Fe2Pt2CuNi2 (C2/m); PBEsol+DMFT; largest lasting moment of a d shell in the paramagnet 2.491 μB; largest instantaneous moment of a d shell 2.745 μB
cesium copper tribromide (I4/mmm), uniaxially strained by +0.8% along [001]; PBEsol+DMFT; largest lasting moment of a d shell in the paramagnet 0.011 μB; largest instantaneous moment of a d shell 0.468 μB
Fe3Co (Cmmm); PBEsol+DMFT; largest lasting moment of a d shell in the paramagnet 1.830 μB; largest instantaneous moment of a d shell 2.369 μB
Fe3Mn2Pt4Ni3 (P2/m); PBEsol+DMFT (remark: not the ground state); largest lasting moment of a d shell in the paramagnet 3.457 μB; largest instantaneous moment of a d shell 3.646 μB
MnCoPtAl (F-43m), under biaxial strain of +0.5% in the (110) plane; PBEsol+DMFT; largest lasting moment of a d shell in the paramagnet 3.642 μB; largest instantaneous moment of a d shell 3.783 μB
thiospinel CuRh2S4; PBEsol+DMFT; largest lasting moment of a d shell in the paramagnet 0.052 μB; largest instantaneous moment of a d shell 1.193 μB; mass enhancement of the quasiparticles 1.026
PdAu3Sb6 (P3m1); PBEsol+DMFT; largest lasting moment of a d shell in the paramagnet 0.023 μB; largest instantaneous moment of a d shell 0.712 μB; mass enhancement of the quasiparticles 1.002
TaNbW6 (P4/mmm); PBEsol+DMFT; largest lasting moment of a d shell in the paramagnet 0.000 μB; largest instantaneous moment of a d shell 1.692 μB; mass enhancement of the quasiparticles 1.007
Na3RhO4 (I4/mmm); PBEsol+DMFT; largest lasting moment of a d shell in the paramagnet 0.558 μB; largest instantaneous moment of a d shell 1.497 μB; mass enhancement of the quasiparticles 1.356
CrAl2 (P6/mmm); PBEsol+DMFT; largest lasting moment of a d shell in the paramagnet 0.636 μB; largest instantaneous moment of a d shell 2.122 μB; mass enhancement of the quasiparticles 1.565
Rh4AuMg3 (P4/mmm); PBEsol+DMFT; largest lasting moment of a d shell in the paramagnet 0.153 μB; largest instantaneous moment of a d shell 1.079 μB; mass enhancement of the quasiparticles 1.248
NaMoTl2F6 (Fm-3m); PBEsol+DMFT; largest lasting moment of a d shell in the paramagnet 2.862 μB; largest instantaneous moment of a d shell 2.956 μB
FeIrPt6 (I4/mmm), under biaxial strain of +1% in the (001) plane; PBEsol+DMFT; largest lasting moment of a d shell in the paramagnet 2.808 μB; largest instantaneous moment of a d shell 2.981 μB
FeZr2Ga2 (P4/mbm); PBEsol+DMFT; largest lasting moment of a d shell in the paramagnet 1.487 μB; largest instantaneous moment of a d shell 2.243 μB; mass enhancement of the quasiparticles 2.611
Mo3Fe (Pm-3n); PBEsol+DMFT; largest lasting moment of a d shell in the paramagnet 1.480 μB; largest instantaneous moment of a d shell 2.247 μB; mass enhancement of the quasiparticles 2.309
FeCoAl (I4mm); PBEsol+DMFT; largest lasting moment of a d shell in the paramagnet 1.544 μB; largest instantaneous moment of a d shell 2.173 μB
LiPt4Ni2Pd2 (Imm2); PBEsol+DMFT; largest lasting moment of a d shell in the paramagnet 0.443 μB; largest instantaneous moment of a d shell 1.062 μB; mass enhancement of the quasiparticles 1.562
Mn4Co2GaSi (P-4m2), under biaxial strain of +2.4% in the (001) plane; PBEsol+DMFT; largest lasting moment of a d shell in the paramagnet 2.730 μB; largest instantaneous moment of a d shell 3.080 μB
BiMnF6 (R-3); PBEsol+DMFT; largest lasting moment of a d shell in the paramagnet 3.909 μB; largest instantaneous moment of a d shell 3.955 μB
RhC6N6H3 (P-31m), -2.4% biaxial strain in the (0001) plane; PBEsol+DMFT; largest lasting moment of a d shell in the paramagnet 0.033 μB; largest instantaneous moment of a d shell 1.214 μB
Ti4GaC2S (P-6m2); PBEsol+DMFT; largest lasting moment of a d shell in the paramagnet 0.074 μB; largest instantaneous moment of a d shell 1.554 μB; mass enhancement of the quasiparticles 1.141
B2 CoFe, +1.6% strain along the [001] axis, no transverse cell relaxation; PBEsol+DMFT; largest lasting moment of a d shell in the paramagnet 2.327 μB; largest instantaneous moment of a d shell 2.626 μB
Co7Ir (P-6m2); PBEsol+DMFT; largest lasting moment of a d shell in the paramagnet 0.921 μB; largest instantaneous moment of a d shell 1.669 μB; mass enhancement of the quasiparticles 2.078
Mg4ZrTaFe2Rh8 (I4/mmm); PBEsol+DMFT; largest lasting moment of a d shell in the paramagnet 2.983 μB; largest instantaneous moment of a d shell 3.104 μB
TiWInC (P63mc); PBEsol+DMFT; largest lasting moment of a d shell in the paramagnet 0.067 μB; largest instantaneous moment of a d shell 1.570 μB; mass enhancement of the quasiparticles 1.057
Mg3RhO6 (R-3); PBEsol+DMFT; largest lasting moment of a d shell in the paramagnet 1.849 μB; largest instantaneous moment of a d shell 2.289 μB
VCu8 (I4/mmm); PBEsol+DMFT; largest lasting moment of a d shell in the paramagnet 2.782 μB; largest instantaneous moment of a d shell 3.117 μB
lanthanum ferrite (P4/mbm); PBEsol+DMFT; largest lasting moment of a d shell in the paramagnet 4.611 μB; largest instantaneous moment of a d shell 4.647 μB
FeCo7 (Fm-3m); PBEsol+DMFT; largest lasting moment of a d shell in the paramagnet 1.704 μB; largest instantaneous moment of a d shell 2.322 μB; mass enhancement of the quasiparticles 2.281
TaMnSe5 (P21/m); PBEsol+DMFT (remark: not the ground state); largest lasting moment of a d shell in the paramagnet 3.639 μB; largest instantaneous moment of a d shell 3.795 μB
CrIr (P4/mmm); PBEsol+DMFT; largest lasting moment of a d shell in the paramagnet 0.528 μB; largest instantaneous moment of a d shell 2.109 μB; mass enhancement of the quasiparticles 1.444
Ir3Co5 (Pmm2); PBEsol+DMFT; largest lasting moment of a d shell in the paramagnet 0.918 μB; largest instantaneous moment of a d shell 1.670 μB; mass enhancement of the quasiparticles 1.842